Within rev-vdW-DF2 with HSE06 band edges, W in an interstitial position in rhombohedral Bi₃SbTe₆ in R3̄m, no. 166 (ordered structure, atoms exchanged with the bulk elements) (remark: a lower state may be missing; not checked against measurements) is found to have a formation energy with Fermi level in mid gap of 3.02 eV and a most stable charge with Fermi level in mid gap of 2 e.
Within r²SCAN+rVV10, a single Ni adatom on monolayer 1T-PtSe2 (remark: this method missed its lab check on metal adatoms) is found to have an adsorption energy from the free atom (negative if bound) of -2.711 eV.
C on O's site near the interface of amorphous Al2O3 on β-Ga2O3(-201) (β-Ga₂O₃, d = 3.4 Å from interface 1) was studied in r2SCAN (remark: one site in one model; a metastable level in HSE06; the same calculation in HSE06 missed its lab check), where its transition level above valence band of β-Ga2O3 (+1/0) equals 2.21 eV and its transition level above valence band of β-Ga2O3 (0/-1) equals 1.93 eV.
Within r²SCAN+rVV10, a gain peak (mostly the scissor of CH2 bonded to C and Mo) in the infrared difference spectrum (after less before, reacting groups only, field normal to the surface, 20 cm-1 line width) of the step O-MoCl4* + BEt3 → O-MoEtCl3* + BEt2Cl (earlier: MoCl5 binds at O-H and loses Cl as HCl) on SiO₂(101) (α-cristobalite, 4.9 single silanols/nm²) (computational cell 1.6 nm² in area) (remark: not checked against measurements; the product may have lower forms) is found to have an infrared intensity gained (per cell, as that of one line of the same height) of 3.5 km/mol.
A Zn atom (bonded to 3 O and 1 H; to 4 O without the defect; 1.88 Å from the defect) at an O vacancy holding two H (charge 0; as two H on metals; the missing O was bonded to 1 Ga and 3 Zn; nearest metals Zn at 1.6 Å, Ga at 2.0 Å, Zn at 2.2 Å, Zn at 2.3 Å and Ga at 3.3 Å) in amorphous ternary oxide containing gallium and zinc in a mole ratio of 1 to 5 was studied in r2SCAN (remark: such values missed their lab check; a learned potential made the glass), where its quadrupole coupling C_Q of ⁶⁷Zn equals 26.6 MHz and its field-gradient asymmetry η equals 0.59.
Within r2SCAN, HfO₂:La,Nb (6.25 and 6.25 cat%, respectively) in the monoclinic P21/c phase (ε_xx = ε_yy = +2% referred to the polar phase's (001) plane, this phase's own lowest-energy orientation, one SQS realization, Hf₂₈La₂Nb₂O₆₄) (remark: not checked against measurements) is found to have an energy relative to the polar Pca21 film of -70.8 meV per formula unit.
Within r²SCAN+rVV10, the reaction O-H* + GaMe3 → O-GaMe2* + CH4 (first ligand exchange) on m-HfO₂(1̄11) carrying 2.3 terminal OH/nm², 2.3 bridging OH/nm² and 2.3 H₂O/nm² (slab model with a 1.31 nm² lateral cell) is found to have a Bader charge of the reacting O atom at the transition state of -1.24 e, a Bader charge of the reacting H atom at the transition state of 0.45 e, a Bader charge of the reacting Ga atom at the transition state of 1.48 e and a Bader charge of the reacting C atom at the transition state of -0.49 e.
Within PBEsol on r²SCAN geometries, a Fe dopant on a Mo site in orthorhombic molybdenum mononitride in Pnma, no. 62 (remark: not checked against measurements; the perfect host can distort, which makes this less sure) is found to have a solution energy (against bulk Fe and bulk Mo) of 1.21 eV.
anatase TiO2 (I41/amd) with Si on 6.25% of the Ti sites (1.8×10²¹ cm⁻³) (periodic array of neutral dopants, at the undoped r2SCAN lattice, no spin-orbit coupling) was studied in TASK on r²SCAN geometries (remark: not checked against measurements), where its band velocity relative to the undoped band's (corrected for the array's band folding, conduction band, at the level that one electron per dopant would reach) equals 0.96, its spectral weight kept by the unfolded band (conduction band, at the level that one electron per dopant would reach) equals 90 %, its share of the band on Si (conduction band, at the level that one electron per dopant would reach) equals 0.0 % and its share of the band on the replaced atom before doping (conduction band, at the level that one electron per dopant would reach) equals 6.0 %.
Within rev-vdW-DF2, an ordered monolayer of the amine C18H39N (R-NH2 → RNH2*, R = octadecyl) on pristine (001) surface of β-Mo₂N (3.69 molecules/nm², 2 per cell) (remark: this kind of calculation missed its lab check; r2SCAN+rVV10's magnetism here may be an artefact; such changes were mostly too negative) is found to have a change in work function on coating of -2.08 eV.
a single Pd adatom at a close-packed step of fcc Co(100) was studied in RPBE (remark: the same calculation in r2SCAN+rVV10 missed its lab check on metal adatoms), where its adsorption energy at the step's foot, from the free atom (negative if bound) equals -3.518 eV.
Within HISS, an O-vacancy–2F complex near the interface of an orthorhombic Hf₀.₅Zr₀.₅O₂(100) layer on amorphous Al₂O₃ (0.0 Å into the a-Al₂O₃ from interface 1) (remark: one site in one model; shallow levels aren't counted; includes a wider rearrangement of the stack) is found to have a stable charge with the Fermi level at the VBM of orthorhombic Hf0.5Zr0.5O2 of 2 e and a stable charge with the Fermi level at the CBM of orthorhombic Hf0.5Zr0.5O2 of -2 e.
the aqueous conversion of [WOF2(OH)2]⁻ (distorted trigonal bipyramidal, doublet) to [WOF2(OH)2(H2O)]⁻ (octahedral, doublet) (balanced with H2O(l)) was studied in LC-ωPBE-D3(BJ)/SMD//B3LYP-D4 with no outer waters (remark: not checked against measurements), where its standard Gibbs energy change at 25 °C equals 4.6 kJ/mol.
an O vacancy in amorphous In-Zn oxide (In:Zn = 2:1) (mean over 6 sites with 3 In + 1 Zn around the O site) was studied in HSE06 (remark: a learned potential made the glass; not checked against measurements), where its lowest single-hop barrier (charge +2, the vacancy moves) equals 0.72 eV.
An In atom (bonded to 5 O at 2.03 to 2.42 Å) in In₂O₃ (amorphous) (sample 6, generated by quenching, no defect introduced) was studied in LAK on r²SCAN geometries (remark: such values missed their lab check, which had only other elements; a learned potential made the glass), where its quadrupole coupling C_Q of ¹¹⁵In equals 133 MHz.
An O atom (bonded to 3 In and 1 Ga; 3.65 Å from the defect) at interstitial H (charge -1; as H on metal; nearest metals In at 1.8 Å, In at 1.9 Å, Ga at 2.9 Å, Ga at 3.0 Å and Ga at 3.1 Å) in amorphous In-Ga-Zn oxide (In:Ga:Zn = 3:2:1) was studied in HSE06 on r²SCAN geometries (remark: such values missed their lab check; a learned potential made the glass; usually not the lowest form at this charge; includes a lasting rearrangement of the glass), where its quadrupole coupling C_Q of ¹⁷O equals 2.29 MHz.